DFT results

InGaZnO4 in a low-density amorphous state at 4.75 g/cm³, H atom (neighbours Ga at 1.54 Å (which has 3 O); nearest O at 2.80 and 2.81 Å) at interstitial H (charge -1; as H on metal; nearest metals Ga at 1.5 Å, Ga at 3.6 Å, Ga at 3.6 Å and Zn at 3.9 Å) by HSE06 on r2SCAN geometries (remark: such values missed their lab check, which had only other elements; a learned potential made the glass; usually not the lowest form at this charge) -> quadrupole coupling C_Q of ²H 0.079 MHz, field-gradient asymmetry η 0.01